First-principles data

| compound | symmetry | method | volume [A^3/atom] |
|---|---|---|---|
| NiCuSn8 | C222 | SevenNet-l3i5 (machine-learned potential) | 24.0 |